* (111) face of bare gold, ordered monolayer of the alcohol C10H5F17O (R-OH → RO* + ½ H2, R = 1H,1H,2H,2H-perfluorodecyl), coverage 3.43 molecules nm⁻², 1 per surface cell: r²SCAN+rVV10 on rev-vdW-DF2 geometries (remark: this kind of calculation missed its lab check; such changes were mostly too negative; without the herringbone reconstruction) WF shift vs. uncoated substrate 1.09 eV
* bare monoclinic ZrO2(-111), ordered monolayer of the carboxylic acid C12H24O2 (R-COOH → RCOO* + H*, R = undecyl, H* on a surface anion), 2.25 molecules per nm², 1 per cell: rev-vdW-DF2 (remark: this kind of calculation missed its lab check; such changes were mostly too negative) coating-induced work function change Δφ from the vacuum level shift under flat-band conditions -1.15 eV
* clean (100) facet of MgO, ordered monolayer of the alcohol C4H10O (R-OH → RO* + H*, R = butyl, H* on a surface anion), coverage 3.25 molecules nm⁻², 2 per surface cell: optB88-vdW on rev-vdW-DF2 geometries (remark: this kind of calculation missed its lab check; such changes were mostly too negative; protons moved, so the layer isn't quite the equation's product) coating-induced work function change Δφ from the vacuum level shift under flat-band conditions -0.05 eV
* bare NiAl(110), ordered monolayer of the sulfonic acid C12H26O3S (R-SO3H → RSO3* + ½ H2, R = dodecyl), 3.46 molecules per nm², 2 per cell: r²SCAN+rVV10 on rev-vdW-DF2 geometries (remark: this kind of calculation missed its lab check; such changes were mostly too negative) WF shift vs. uncoated substrate -0.73 eV
* clean (110) facet of RuO2, ordered monolayer of the sulfonic acid C8H18O3S (R-SO3H → RSO3* + H*, R = octyl, H* on a surface anion), coverage 2.55 molecules nm⁻², 1 per surface cell: BEEF-vdW on rev-vdW-DF2 geometries (remark: this kind of calculation missed its lab check; r2SCAN+rVV10's magnetism here may be an artefact; such changes were mostly too negative; without spin, though the layer may be magnetic) WF shift vs. uncoated substrate -0.98 eV
* clean (10-10) facet of GaN, ordered monolayer of the alcohol C10H5F17O (R-OH → RO* + H*, R = 1H,1H,2H,2H-perfluorodecyl, H* on a surface anion), coverage 2.43 molecules nm⁻², 2 per surface cell: BEEF-vdW on rev-vdW-DF2 geometries (remark: this kind of calculation missed its lab check; such changes were mostly too negative) coating-induced work function change Δφ from the vacuum level shift under flat-band conditions -0.02 eV
* (111) face of bare rhodium, ordered monolayer of the amine C18H39N (R-NH2 → RNH2*, R = octadecyl), coverage 5.36 molecules nm⁻², 1 per surface cell: r²SCAN+rVV10 on rev-vdW-DF2 geometries (remark: this kind of calculation missed its lab check; such changes were mostly too negative) WF shift vs. uncoated substrate -3.40 eV
* (111) face of bare iridium, ordered monolayer of the sulfonic acid C8H18O3S (R-SO3H → RSO3* + ½ H2, R = octyl), coverage 4.49 molecules nm⁻², 2 per surface cell: BEEF-vdW on rev-vdW-DF2 geometries (remark: this kind of calculation missed its lab check; such changes were mostly too negative) WF shift vs. uncoated substrate -1.78 eV
* bare β-Ga2O3(010), ordered monolayer of the alcohol C4H10O (R-OH → RO* + H*, R = butyl, H* on a surface anion), coverage 4.37 molecules nm⁻², 3 per surface cell: BEEF-vdW on rev-vdW-DF2 geometries (remark: this kind of calculation missed its lab check; such changes were mostly too negative; includes a rearrangement of the surface) coating-induced work function change Δφ from the vacuum level shift under flat-band conditions -1.21 eV
* Si(111), with one OH on each top Si atom, ordered monolayer of the aminosilane C10H17NSi (O-H* + R-SiMe2(NMe2) → O-SiMe2R* + HNMe2, R = phenyl), 2.23 molecules per nm², 2 per cell: optB88-vdW on rev-vdW-DF2 geometries (remark: this kind of calculation missed its lab check; such changes were mostly too negative) coating-induced work function change Δφ from the vacuum level shift under flat-band conditions -0.33 eV
* (110) face of bare tantalum, ordered monolayer of the sulfonic acid C6H6O3S (R-SO3H → RSO3* + ½ H2, R = phenyl), coverage 5.21 molecules nm⁻², 2 per surface cell: optB88-vdW on rev-vdW-DF2 geometries (remark: this kind of calculation missed its lab check; such changes were mostly too negative; noisy by about 0.05 eV; a packing with broken molecules is lower, so the layer may not last) WF shift vs. uncoated substrate -2.79 eV
* (111) face of bare palladium, ordered monolayer of the thiol C8H18S (R-SH → RS* + ½ H2, R = octyl), coverage 4.36 molecules nm⁻², 2 per surface cell: r²SCAN+rVV10 on rev-vdW-DF2 geometries (remark: this kind of calculation missed its lab check; r2SCAN+rVV10's magnetism here may be an artefact; such changes were mostly too negative) WF shift vs. uncoated substrate -1.58 eV